Computed values

Calculations on Ni45Al30O25 in the amorphous state (melt-quenched, spin-polarised run started ferromagnetic) with LDA on PBEsol geometries (remark: its elements have begun to separate, so it may depend on the cell's size; a learned potential made the glass) yield a mean size of an atom's magnetic moment of 0.02 μB and a largest size of an atom's magnetic moment of 0.44 μB.
Calculations on interstitial oxygen near the interface of a HfO2/SiO2 stack on Si0.75Ge0.25(001) strained to the Si lattice (0.0 Å into the Si0.75Ge0.25 from interface 1, the upper (001) face of Si0.75Ge0.25 against SiO2, bonded to 2 Si at charge 0, bonded to 2 Si at charge -2, Fermi level at the VBM of Si0.75Ge0.25, against O2 molecules) with r2SCAN (remark: one site in one model; the defect moves or rebonds away from this site; not converged with the cell's size; not checked against measurements) yield a formation energy (charge 0) of -4.03 eV.
With binary-encounter-Bethe (BEB) theory on G0W0 levels//ωB97X-D3(BJ), we obtain for gaseous TaOBr2 (name: dibromooxotantalum) (remark: not checked against measurements) a total electron-impact ionization cross section at 70 eV of 14.1 Å², a total electron-impact ionization cross section at 100 eV of 13.5 Å², a total electron-impact ionization cross section at 200 eV of 10.5 Å², a total electron-impact ionization cross section at 500 eV of 6.10 Å² and a total electron-impact ionization cross section at 1000 eV of 3.68 Å².
Calculations on B trapped at a vacancy of Mo in Mo3Si in Pm-3n (B next to 2 Si and 6 Mo) with r2SCAN+rVV10 on rescaled r2SCAN geometries (remark: not checked against measurements) yield a binding energy of interstitial B to the vacancy (positive if they attract, without zero-point energy) of 3.46 eV and a binding energy of interstitial B to the vacancy (positive if they attract, with zero-point energy from r2SCAN) of 3.51 eV.
Calculations on K on Sn's site in rutile SnO2 in P42/mnm with DD-RSH-CAM yield a distance from the K atom to its nearest neighbour, O (charge 0) of 2.25 Å and a displacement of the K atom from the lattice site (charge 0) of 0.34 Å.
Calculations on aluminum-doped cubic ZnS (space group F-43m), 3.12% Zn-site substitution, 8.0×10²⁰ cm⁻³ (neutral dopants arranged periodically, fixed undoped r2SCAN cell, without spin-orbit interaction) with TASK on r2SCAN geometries (remark: not checked against measurements) yield a Fermi level above the conduction band edge (undoped host with as many electrons in rigid bands) of 0.859 eV and a density of states at the Fermi level (undoped host with as many electrons in rigid bands) of 4.5e+21 per eV per cm³.
With r2SCAN-D4/SMD//B3LYP-D4, we obtain for the aqueous reaction S(O)2(OH)(OOH) + H16Si10 (SMILES [SiH2]1[SiH]2[SiH2][SiH]3[SiH2][SiH]1[SiH2][SiH]([SiH2]2)[SiH2]3) → H2SO4 + H16OSi10 (SMILES O[Si]12[SiH2][SiH]3[SiH2][SiH]([SiH2][SiH]([SiH2]3)[SiH2]1)[SiH2]2) (1 M undissociated species in pure water, implicit solvent only) (remark: checked against only a few measurements) a Gibbs energy of reaction at 25 °C of -406.3 kJ/mol.
With r2SCAN ΔSCF on HSE06 geometries, we obtain for a Ga atom (bonded to 3 N at 2.00 to 2.01 Å; 0.0 Å from the defect's centre; 0.7 Å into the GaN from the interface) at a Ga dangling bond (backed by three N) (charge 0; spin moment 1 μB; 0.7 Å into the GaN from the interface) in a stack of SiO2 on GaN(1-100) (remark: atoms' shifts narrowly missed their lab check; one small model of the interface; the mean of any spin-split line) a core-level Ga 2p binding-energy shift (relative to the same atom without the defect) of 0.05 eV.
With HSE06, we obtain for C on Si's site near the interface of nitrided SiO2 on the polar faces of 4H-SiC (1.1 Å into the 4H-SiC from interface 2, the C face, (000-1), of 4H-SiC against nitrided SiO2, at a site bonded to 2 C + 2 N) (remark: one site in one model; its depth differs with its charge; this method missed its lab check) an effective correlation energy U (charge -3) of -0.24 eV.
With RPBE, we obtain for a single Ag atom adsorbed on the Co(0001) surface at a biaxial tensile strain of 1.5% (remark: the same calculation in r2SCAN+rVV10 missed its lab check on metal adatoms) an adsorption energy from the free atom (negative if bound) of -1.956 eV.
With LC-ωPBE-D3(BJ)/SMD//B3LYP-D4, we obtain for the aqueous cleavage of the Si-O bond of SiH(SiH3)2-OH (a cluster model of silicon) by F⁻ (microsolvated by 3 extra waters, 1 mol/L etchant, associative route) (remark: this method missed its lab check; in ωB97M-V/SMD it lies below a neighboring minimum, so is no barrier from that side) a Gibbs energy of the second transition state relative to the separated reactants (Si-O breaks and 2 H transfers, 25 °C) of 86.8 kJ/mol.
With r2SCAN ΔSCF on r2SCAN+rVV10 geometries, we obtain for a C atom (bonded to 2 H, C and Zn, and to Hf of the surface) of intact adsorbed ZnEt2 on F-terminated monoclinic HfO2(001) (7.6 bridging F/nm²) (surface coverage 0.95 nm⁻²) (remark: not checked against measurements; one of several forms of this termination; the surface is metastable, as it has a lower form) a core-level C 1s binding-energy shift (relative to C bonded to 2 H, C and Zn in gaseous ZnEt2) of -0.18 eV, an initial-state part of the C 1s shift (relative to C bonded to 2 H, C and Zn in gaseous ZnEt2) of 1.09 eV and a final-state (screening) part of the C 1s shift (relative to C bonded to 2 H, C and Zn in gaseous ZnEt2) of -1.27 eV.
With r2SCAN, we obtain for an unsupported 0.39-nm-thick nanosheet with (111) faces, made of TaC in #225 (3 atomic layers thick, Ta-terminated top and bottom, current in the [10-1] direction at 300 K, site-projected within atomic spheres) a share of the ballistic conductance (layer 1 from the top, Ta) of 48.2 % and a share of the ballistic conductance (layer 2 from the top, C) of 3.5 %.
Calculations on N on O's site next to Zn on In's site in bixbyite In2O3 in Ia-3 (charge -1, spin 1/2, on the In site with 6 O at a mean 2.19 Å, about C1 symmetry, nucleus: Zn with 5 O at 2.01 to 2.22 Å, part of the defect, 2.63 Å from the atom with the most spin) with HSE06 (remark: the isotropic part lacks core polarization) yield an isotropic ⁶⁷Zn hyperfine coupling a of -12.8 MHz and an axial ⁶⁷Zn hyperfine coupling b (A∥ = a + 2b) of 1.82 MHz.
With binary-encounter-Bethe (BEB) theory on G0W0 levels//ωB97X-D3(BJ), we obtain for gaseous Pd(allyl)(NH2) (name: (allyl)(amido)palladium) (remark: not checked against measurements) a total electron-impact ionization cross section at 10 eV of 0.671 Å², a total electron-impact ionization cross section at 12 eV of 1.88 Å², a total electron-impact ionization cross section at 15 eV of 4.02 Å², a total electron-impact ionization cross section at 20 eV of 7.82 Å², a total electron-impact ionization cross section at 30 eV of 13.1 Å² and a total electron-impact ionization cross section at 50 eV of 17.3 Å².
Calculations on a self-supporting (101)-cut sheet of tetragonal anatase (I41/amd) TiO2 made up of 6 layers of cations (2×1 lateral cell (39 Å²), no adsorbates, 1 substitutional Y at Ti sites and 1 H_i, dopants in cation layer 1 from the surface) with r2SCAN on r2SCAN+rVV10 geometries (remark: the same calculation in r2SCAN+rVV10 missed its lab check) yield a segregation energy from the film's middle (negative if favorable) of -0.712 eV per Y.
With r2SCAN+rVV10//rev-vdW-DF2, we obtain for AlI3* on Al-terminated θ-CuAl2(001) with 6.8 I* per nm² already present (A = 1.46 nm²) (remark: the same calculation in rev-vdW-DF2 missed its lab check on clean surfaces; the surface itself rearranges) an adsorption energy (negative if bound) of -0.55 eV.
With r2SCAN, we obtain for Be at the In position adjacent to N at the P position in zinc-blende InP (lowest formation energy configuration for each q) (remark: the pair may not be bound) a lowest principal value of the elastic dipole (positive if it expands the crystal) (charge -1, Fermi level at the valence band top) of -23.8 eV, a middle principal value of the elastic dipole (positive if it expands the crystal) (charge -1, Fermi level at the valence band top) of -20.5 eV and a highest principal value of the elastic dipole (positive if it expands the crystal) (charge -1, Fermi level at the valence band top) of -20.5 eV.
With RPBE, we obtain for Nb diffusion in the Ir bulk (remark: the same calculation in r2SCAN missed its lab check) an activation energy including any defect formation of 4.10 eV.
Calculations on the reaction Ni(Me-amd)2(g) + 11 AlH(CH3)2(g) → NiAl3(s) + 2 Al(Me-amd)(CH3)2(g) + 6 Al(CH3)3(g) + 11/2 H2(g) (Me-amd: N,N'-dimethylacetamidinate) with r2SCAN+rVV10//rev-vdW-DF2 (remark: this method missed its lab check, putting depositions too far uphill) yield an electronic reaction energy of -11.26 eV, a reaction free energy with each gas at 1 bar (200 °C) of -10.62 eV, a reaction free energy with each gas at 1 bar (300 °C) of -10.55 eV and a reaction free energy with each gas at 1 bar (400 °C) of -10.48 eV.
Calculations on vacancy-mediated migration of Zr in RuAl in #221 (substitutional on the Al site, paired with an Al vacancy, chemical potentials limited by the elemental phases or spontaneous vacancy formation, competing compounds neglected) with PBEsol on r2SCAN geometries (remark: the same calculation in r2SCAN missed its lab check; a structure wasn't relaxed in its final electronic state; an upper bound; the vacancy wasn't relaxed in its final electronic state; diffusion in real samples may be far faster) yield an activation energy of diffusion with equilibrium vacancies (Ru-rich) of 5.71 eV and an activation energy of diffusion with equilibrium vacancies (Al-rich) of 6.97 eV.
Calculations on a surface O atom (bonded to 3 Cu, and to Si of the adsorbate; 0.3 Å above the adsorbate-free surface's top heavy atom) beside reacted Si2Cl6 (split into Cl4Si2 (on Cu and O) and 2 × Cl (on Cu)) on clean (111) surface of Cu2O (surface coverage 0.81 nm⁻²) with r2SCAN ΔSCF on r2SCAN+rVV10 geometries (remark: its lab check passed, but had no case like this; another termination may be more stable; the surface is metastable, as it has a lower form; other products may be lower; less sure, as electrons probably drifted into a level that the hole pulls down) yield a core-level O 1s binding energy (from the vacuum level of the adsorbate-free surface, calibrated to one measured line) of 536.14 eV, a core-level O 1s binding-energy shift (relative to the substrate's own line) of 0.41 eV and a final-state (screening) part of the O 1s shift (relative to the substrate's own line) of 0.64 eV.
With r2SCAN, we obtain for an H atom (neighbours Zn at 1.75 Å (which has 3 O), In at 1.98 Å (4 O), In at 2.02 Å (4 O); nearest O at 2.55 and 2.61 Å) at an O vacancy holding one H (charge 0; as H on metal; the missing O was bonded to 3 In; nearest metals In at 1.8 Å, In at 2.0 Å, In at 2.2 Å, Zn at 3.1 Å and Zn at 3.3 Å) in amorphous InGaZnO4 with a low mass density of 4.75 g cm⁻³ (remark: a learned potential made the glass; it may ionize in a larger cell; this form is never the stable one in HSE06) a net s spin on the atom (in its PAW sphere) of 0.040 electrons.
Calculations on Si-Cl bond scission by HF in the halogen-etched Si model cluster Si(SiH3)3-Cl in water (no further explicit waters, etchant at 1 mol/L, direct path with no adduct) with ωB97M-V/SMD//B3LYP-D4 (remark: this method missed its lab check) yield an electronic energy of the reactant complex relative to the separated reactants of -5.9 kJ/mol, an electronic energy of the transition state relative to the separated reactants (Si-F forms, Si-Cl breaks and H transfer) of 120.3 kJ/mol and an electronic energy of the product complex relative to the separated reactants of -12.7 kJ/mol.